Simulation summary

* AlMg2F7 (space group P-1, no. 2): DD-RSH-CAM computed difference between the lowest direct and fundamental band gaps (E_dir − Eg) in DD-RSH-CAM 0.00 eV
* CsLiBe2I3BrCl2 (space group P1): DD-RSH-CAM with spin-orbit coupling computed difference between the lowest direct and fundamental band gaps (E_dir − Eg) in DD-RSH-CAM 0.06 eV
* MgNaBr2Cl (space group Pnma, no. 62): DD-RSH-CAM with spin-orbit coupling computed difference between the lowest direct and fundamental band gaps (E_dir − Eg) in DD-RSH-CAM 0.00 eV
* HgZn2BeSe4 (space group I-4): DD-RSH-CAM with spin-orbit coupling computed difference between the lowest direct and fundamental band gaps (E_dir − Eg) in DD-RSH-CAM 0.00 eV
* AlGaBiYO6 (space group P2_1, no. 4): DD-RSH-CAM with spin-orbit coupling computed difference between the lowest direct and fundamental band gaps (E_dir − Eg) in DD-RSH-CAM 0.09 eV
* PbSiF6 (space group C2/c): DD-RSH-CAM with spin-orbit coupling computed difference between the lowest direct and fundamental band gaps (E_dir − Eg) in DD-RSH-CAM 0.00 eV
* AlInCuNaTe4 (space group I-4, no. 82): DD-RSH-CAM with spin-orbit coupling computed difference between the lowest direct and fundamental band gaps (E_dir − Eg) in DD-RSH-CAM 0.00 eV
* Ba3Sc2O6 (space group I4/mmm): DD-RSH-CAM with spin-orbit coupling computed difference between the lowest direct and fundamental band gaps (E_dir − Eg) in DD-RSH-CAM 0.00 eV
* In4LaCsI8 (space group P1, no. 1): DD-RSH-CAM with spin-orbit coupling computed difference between the lowest direct and fundamental band gaps (E_dir − Eg) in DD-RSH-CAM 0.09 eV
* AlAuZn2Se4 (space group I-42m, no. 121): DD-RSH-CAM with spin-orbit coupling computed difference between the lowest direct and fundamental band gaps (E_dir − Eg) in DD-RSH-CAM 0.00 eV
* ordered W0.5Mo0.5TeSe (space group P-6m2, no. 187): DD-RSH-CAM with spin-orbit coupling computed difference between the lowest direct and fundamental band gaps (E_dir − Eg) in DD-RSH-CAM 0.00 eV
* MgK6Cl8 (space group Cmce, no. 64): DD-RSH-CAM computed difference between the lowest direct and fundamental band gaps (E_dir − Eg) in DD-RSH-CAM 0.00 eV
* ordered Zr0.5Ti0.5NbO3N (space group P-1, no. 2): DD-RSH-CAM with spin-orbit coupling computed difference between the lowest direct and fundamental band gaps (E_dir − Eg) in DD-RSH-CAM 0.14 eV
* Zr13Mg4O30 (space group P-1, no. 2): DD-RSH-CAM with spin-orbit coupling computed difference between the lowest direct and fundamental band gaps (E_dir − Eg) in DD-RSH-CAM 0.08 eV
* NH8In8PI10 (space group P1, no. 1): DD-RSH-CAM with spin-orbit coupling computed difference between the lowest direct and fundamental band gaps (E_dir − Eg) in DD-RSH-CAM 0.10 eV
* α-magnesium dihydride: DD-RSH-CAM computed difference between the lowest direct and fundamental band gaps (E_dir − Eg) in DD-RSH-CAM 0.97 eV